Simulation summary

When Fe<sub>6</sub>NiCo [Cmmm] (+6.75% shear strain between [010] and [100]) is calculated with HSE06, the theoretical VBM–CBM gap is 0.00 eV.
We ran rVV10 on Sn6H16O4P2 [P-1] (+1.5% biaxial strain in the (100) plane, other dimensions held) (remark: doubtful: it relaxed to a cell whose proportions differ from the given one's by over 8%) and found that its theoretical VBM–CBM gap is 1.90 eV.
We ran HSE06+D3(BJ) on GaLiSTe [P3m1] and found that its theoretical VBM–CBM gap is 0.00 eV.
We ran r2SCAN on Hg<sub>2</sub>ZnSSe<sub>2</sub> [P3m1] (at 1.5 GPa) and found that its theoretical VBM–CBM gap is 0.00 eV.
When Hf3ZrNi4Ga2Sb2 [C2] (+1.2% uniaxial strain along [001]) is calculated with PBEsol, the theoretical VBM–CBM gap is 0.45 eV.
We ran MS2 on MgPb3Se2Te2 [R3m] (-2% biaxial strain in the (10-10) plane) and found that its theoretical VBM–CBM gap is 0.54 eV.
When Cu<sub>5</sub>Ni<sub>6</sub>Ir [Immm] is calculated with PBEsol, the theoretical VBM–CBM gap is 0.00 eV.
We ran HSE06 on Al<sub>4</sub>CdAs<sub>2</sub>P<sub>2</sub>S [Pm] (+1.5% biaxial strain in the (001) plane) and found that its theoretical VBM–CBM gap is 2.21 eV.
When Ti<sub>3</sub>HfCN<sub>2</sub> [P1] (-2.4% uniaxial strain along [100], other dimensions held) is calculated with HSE06, the theoretical VBM–CBM gap is 0.00 eV.
When AlSe<sub>2</sub> [Pa-3] is calculated with LDA, the theoretical VBM–CBM gap is 0.00 eV.
When Li2CdSiTe4 [I-42m] (-2.25% uniaxial strain along [001]) is calculated with B3LYP, the theoretical VBM–CBM gap is 2.40 eV.
We ran AM05 on Ta2FeIr2CoAl2 [P-4m2] and found that its theoretical VBM–CBM gap is 0.00 eV.
We ran DD-r2SCANH on wurtzite cadmium selenide [P6<sub>3</sub>mc] (+6.75% shear strain between [0001] and [11-20]) and found that its theoretical VBM–CBM gap is 1.80 eV. As measured, unstrained CdSe (α, P63mc) has a band gap of 1.74 eV (298 K).
When Bi<sub>2</sub>SnIn<sub>9</sub> [P4/mmm] (-1% biaxial strain in the (001) plane) is calculated with LDA, the theoretical VBM–CBM gap is 0.00 eV.
When BaSnSb2O8 [C2/m] is calculated with rSCAN, the theoretical VBM–CBM gap is 2.43 eV.
We ran HLE17 on BaPbHgO2Cl2 [Cm] (on the lattice of BaPbHgO2Br2) and found that its theoretical VBM–CBM gap is 3.59 eV.